## Au2ScAl [#225]
PBEsol results
remark: not checked against measurements; the phonons aren't converged; the lattice has imaginary phonons at 295 K in one or more functionals
product ρλ of resistivity and mean free path (constant mean free path): 10.2 ×10⁻¹⁶ Ω m²

## LaRhSi [#198], at the r2SCAN equilibrium geometry
r²SCAN + spin-orbit coupling results
product ρλ of resistivity and mean free path (constant mean free path): 38.1 ×10⁻¹⁶ Ω m²

## α-NaHg, after r2SCAN structural relaxation, unit cell with c < a < b
HSE06 results
product ρλ of resistivity and mean free path (constant mean free path, along a): 15.5 ×10⁻¹⁶ Ω m²
product ρλ of resistivity and mean free path (constant mean free path, along b): 32.6 ×10⁻¹⁶ Ω m²
product ρλ of resistivity and mean free path (constant mean free path, along c): 14.1 ×10⁻¹⁶ Ω m²
product ρλ of resistivity and mean free path (constant mean free path, from the conductivity's mean over directions): 18.0 ×10⁻¹⁶ Ω m²

## gamma-TiCu [P4/nmm], r2SCAN structure
HSE06 results
product ρλ of resistivity and mean free path (constant mean free path, along a): 10.4 ×10⁻¹⁶ Ω m²
product ρλ of resistivity and mean free path (constant mean free path, along c): 21.3 ×10⁻¹⁶ Ω m²
product ρλ of resistivity and mean free path (constant mean free path, from the conductivity's mean over directions): 12.5 ×10⁻¹⁶ Ω m²

## La4C2Br5 [#71], structure optimized with r2SCAN, axes chosen so that c > b > a
r²SCAN results
remark: without dispersion, so weakly bound layers or chains may lie too far apart
product ρλ of resistivity and mean free path (constant mean free path, along a): 27.1 ×10⁻¹⁶ Ω m²
product ρλ of resistivity and mean free path (constant mean free path, along b): 265 ×10⁻¹⁶ Ω m²
product ρλ of resistivity and mean free path (constant mean free path, along c): 2840 ×10⁻¹⁶ Ω m²
product ρλ of resistivity and mean free path (constant mean free path, from the conductivity's mean over directions): 73.0 ×10⁻¹⁶ Ω m²

## La3HfBi5 [P63/mcm], r2SCAN structure
LAK results
remark: without dispersion, so weakly bound layers or chains may lie too far apart
product ρλ of resistivity and mean free path (constant mean free path, along a): 80.1 ×10⁻¹⁶ Ω m²
product ρλ of resistivity and mean free path (constant mean free path, along c): 20.7 ×10⁻¹⁶ Ω m²
product ρλ of resistivity and mean free path (constant mean free path, from the conductivity's mean over directions): 41.0 ×10⁻¹⁶ Ω m²

## Hf5NiSb3 [#193], at the r2SCAN equilibrium geometry
HSE06 results
product ρλ of resistivity and mean free path (constant mean free path, along a): 33.8 ×10⁻¹⁶ Ω m²
product ρλ of resistivity and mean free path (constant mean free path, along c): 10.4 ×10⁻¹⁶ Ω m²
product ρλ of resistivity and mean free path (constant mean free path, from the conductivity's mean over directions): 19.4 ×10⁻¹⁶ Ω m²

## Pd2PbBi [Cmc21], r2SCAN structure, axes b < a < c
LAK results
product ρλ of resistivity and mean free path (constant mean free path, along a): 19.5 ×10⁻¹⁶ Ω m²
product ρλ of resistivity and mean free path (constant mean free path, along b): 18.8 ×10⁻¹⁶ Ω m²
product ρλ of resistivity and mean free path (constant mean free path, along c): 26.5 ×10⁻¹⁶ Ω m²
product ρλ of resistivity and mean free path (constant mean free path, from the conductivity's mean over directions): 21.1 ×10⁻¹⁶ Ω m²

## Zr2Ag [#139], at the r2SCAN equilibrium geometry
PBEsol results
product ρλ of resistivity and mean free path (constant mean free path, along a): 16.5 ×10⁻¹⁶ Ω m²
product ρλ of resistivity and mean free path (constant mean free path, along c): 13.6 ×10⁻¹⁶ Ω m²
product ρλ of resistivity and mean free path (constant mean free path, from the conductivity's mean over directions): 15.4 ×10⁻¹⁶ Ω m²

## Ta3Al2C [#213], at the r2SCAN equilibrium geometry
HSE06 results
product ρλ of resistivity and mean free path (constant mean free path): 35.3 ×10⁻¹⁶ Ω m²

## rutile osmium dioxide, at the r2SCAN equilibrium geometry
HSE06 results
product ρλ of resistivity and mean free path (constant mean free path, along a): 18.5 ×10⁻¹⁶ Ω m²
product ρλ of resistivity and mean free path (constant mean free path, along c): 25.3 ×10⁻¹⁶ Ω m²
product ρλ of resistivity and mean free path (constant mean free path, from the conductivity's mean over directions): 20.3 ×10⁻¹⁶ Ω m²

## SrNi3Ge2 [#194]
HSE06 results
remark: not checked against measurements; this method has a lower state, which isn't used
product ρλ of resistivity and mean free path (constant mean free path, along a): 9.00 ×10⁻¹⁶ Ω m²
product ρλ of resistivity and mean free path (constant mean free path, along c): 159 ×10⁻¹⁶ Ω m²
product ρλ of resistivity and mean free path (constant mean free path, averaged over directions): 13.1 ×10⁻¹⁶ Ω m²

## Ni3Sn4 [#12], structure optimized with r2SCAN, axes chosen so that a > c > b
PBEsol results
product ρλ of resistivity and mean free path (constant mean free path, from the conductivity's mean over directions): 14.0 ×10⁻¹⁶ Ω m²

## RhSi (rhodium silicide) [#62]
LAK results
remark: not checked against measurements
product ρλ of resistivity and mean free path (constant mean free path, along a): 111 ×10⁻¹⁶ Ω m²
product ρλ of resistivity and mean free path (constant mean free path, along b): 16.8 ×10⁻¹⁶ Ω m²
product ρλ of resistivity and mean free path (constant mean free path, along c): 30.3 ×10⁻¹⁶ Ω m²
product ρλ of resistivity and mean free path (constant mean free path, averaged over directions): 29.5 ×10⁻¹⁶ Ω m²

## body-centered cubic lithium metal
LAK results
remark: not checked against measurements
product ρλ of resistivity and mean free path (constant mean free path): 9.67 ×10⁻¹⁶ Ω m²

## CaPtP [Pmc21], r2SCAN structure, axes a < c < b
r²SCAN results
remark: its Fermi surface is small, so slight doping could change this greatly; it has a gap, or nearly one, in some functional, so may be no metal
product ρλ of resistivity and mean free path (constant mean free path, along a): 323 ×10⁻¹⁶ Ω m²
product ρλ of resistivity and mean free path (constant mean free path, along b): 340 ×10⁻¹⁶ Ω m²
product ρλ of resistivity and mean free path (constant mean free path, along c): 658 ×10⁻¹⁶ Ω m²
product ρλ of resistivity and mean free path (constant mean free path, from the conductivity's mean over directions): 397 ×10⁻¹⁶ Ω m²

## Hf3Ni7 [#2], structure optimized with r2SCAN, axes chosen so that c > b > a
LAK results
product ρλ of resistivity and mean free path (constant mean free path, from the conductivity's mean over directions): 22.1 ×10⁻¹⁶ Ω m²

## ScSn2 [#141], at the r2SCAN equilibrium geometry
r²SCAN results
product ρλ of resistivity and mean free path (constant mean free path, along a): 13.3 ×10⁻¹⁶ Ω m²
product ρλ of resistivity and mean free path (constant mean free path, along c): 33.8 ×10⁻¹⁶ Ω m²
product ρλ of resistivity and mean free path (constant mean free path, from the conductivity's mean over directions): 16.7 ×10⁻¹⁶ Ω m²

## YAu2 [I4/mmm]
LAK results
remark: not checked against measurements
product ρλ of resistivity and mean free path (constant mean free path, along a): 17.3 ×10⁻¹⁶ Ω m²
product ρλ of resistivity and mean free path (constant mean free path, along c): 13.1 ×10⁻¹⁶ Ω m²
product ρλ of resistivity and mean free path (constant mean free path, averaged over directions): 15.6 ×10⁻¹⁶ Ω m²

## B2 AuCd [Pm-3m], r2SCAN structure
r²SCAN + spin-orbit coupling results
remark: the lattice has imaginary phonons at 295 K in one or more functionals
product ρλ of resistivity and mean free path (constant mean free path): 9.39 ×10⁻¹⁶ Ω m²

## beta1-NiZn [P4/mmm]
PBEsol results
remark: not checked against measurements
product ρλ of resistivity and mean free path (constant mean free path, along a): 13.0 ×10⁻¹⁶ Ω m²
product ρλ of resistivity and mean free path (constant mean free path, along c): 6.27 ×10⁻¹⁶ Ω m²
product ρλ of resistivity and mean free path (constant mean free path, averaged over directions): 9.59 ×10⁻¹⁶ Ω m²

## SrPdCd2 [#63], r2SCAN-relaxed structure, a < c < b
PBEsol results
product ρλ of resistivity and mean free path (constant mean free path, along a): 14.0 ×10⁻¹⁶ Ω m²
product ρλ of resistivity and mean free path (constant mean free path, along b): 24.9 ×10⁻¹⁶ Ω m²
product ρλ of resistivity and mean free path (constant mean free path, along c): 11.8 ×10⁻¹⁶ Ω m²
product ρλ of resistivity and mean free path (constant mean free path, from the conductivity's mean over directions): 15.3 ×10⁻¹⁶ Ω m²

## LaRh2Ge2 [I4/mmm], r2SCAN structure
r²SCAN + spin-orbit coupling results
product ρλ of resistivity and mean free path (constant mean free path, along a): 22.7 ×10⁻¹⁶ Ω m²
product ρλ of resistivity and mean free path (constant mean free path, along c): 10.8 ×10⁻¹⁶ Ω m²
product ρλ of resistivity and mean free path (constant mean free path, from the conductivity's mean over directions): 16.6 ×10⁻¹⁶ Ω m²

## shandite-type Pd3Pb2Se2, at the r2SCAN equilibrium geometry
r²SCAN + spin-orbit coupling results
product ρλ of resistivity and mean free path (constant mean free path, along a): 42.4 ×10⁻¹⁶ Ω m²
product ρλ of resistivity and mean free path (constant mean free path, along c): 35.1 ×10⁻¹⁶ Ω m²
product ρλ of resistivity and mean free path (constant mean free path, from the conductivity's mean over directions): 39.6 ×10⁻¹⁶ Ω m²

## Rh7B3 [#186], at the r2SCAN equilibrium geometry
HSE06 results
product ρλ of resistivity and mean free path (constant mean free path, along a): 14.4 ×10⁻¹⁶ Ω m²
product ρλ of resistivity and mean free path (constant mean free path, along c): 15.2 ×10⁻¹⁶ Ω m²
product ρλ of resistivity and mean free path (constant mean free path, from the conductivity's mean over directions): 14.6 ×10⁻¹⁶ Ω m²

## SrHg2In2 [#139], at the r2SCAN equilibrium geometry
PBEsol results
product ρλ of resistivity and mean free path (constant mean free path, along a): 12.9 ×10⁻¹⁶ Ω m²
product ρλ of resistivity and mean free path (constant mean free path, along c): 18.4 ×10⁻¹⁶ Ω m²
product ρλ of resistivity and mean free path (constant mean free path, from the conductivity's mean over directions): 14.3 ×10⁻¹⁶ Ω m²

## Li2PdH2 [#139], at the r2SCAN equilibrium geometry
LAK results
product ρλ of resistivity and mean free path (constant mean free path, along a): 28.0 ×10⁻¹⁶ Ω m²
product ρλ of resistivity and mean free path (constant mean free path, along c): 546 ×10⁻¹⁶ Ω m²
product ρλ of resistivity and mean free path (constant mean free path, from the conductivity's mean over directions): 41.0 ×10⁻¹⁶ Ω m²

## Th3P4-type La3Se4, at the r2SCAN equilibrium geometry
LAK results
remark: without dispersion, so weakly bound layers or chains may lie too far apart
product ρλ of resistivity and mean free path (constant mean free path): 25.8 ×10⁻¹⁶ Ω m²

## MgIn3 [#221]
HSE06 results
remark: not checked against measurements
product ρλ of resistivity and mean free path (constant mean free path): 9.44 ×10⁻¹⁶ Ω m²

## Sr3In4Pb [Cmcm], r2SCAN structure, axes a < b < c
HSE06 results
product ρλ of resistivity and mean free path (constant mean free path, along a): 51.0 ×10⁻¹⁶ Ω m²
product ρλ of resistivity and mean free path (constant mean free path, along b): 87.2 ×10⁻¹⁶ Ω m²
product ρλ of resistivity and mean free path (constant mean free path, along c): 142 ×10⁻¹⁶ Ω m²
product ρλ of resistivity and mean free path (constant mean free path, from the conductivity's mean over directions): 78.7 ×10⁻¹⁶ Ω m²

## NbPd2 [#71]
LAK results
remark: not checked against measurements
product ρλ of resistivity and mean free path (constant mean free path, along a): 6.18 ×10⁻¹⁶ Ω m²
product ρλ of resistivity and mean free path (constant mean free path, along b): 8.25 ×10⁻¹⁶ Ω m²
product ρλ of resistivity and mean free path (constant mean free path, along c): 15.1 ×10⁻¹⁶ Ω m²
product ρλ of resistivity and mean free path (constant mean free path, averaged over directions): 8.60 ×10⁻¹⁶ Ω m²

## Y5Al3C4 [#127], at the r2SCAN equilibrium geometry
LAK results
product ρλ of resistivity and mean free path (constant mean free path, along a): 38.1 ×10⁻¹⁶ Ω m²
product ρλ of resistivity and mean free path (constant mean free path, along c): 26.1 ×10⁻¹⁶ Ω m²
product ρλ of resistivity and mean free path (constant mean free path, from the conductivity's mean over directions): 33.1 ×10⁻¹⁶ Ω m²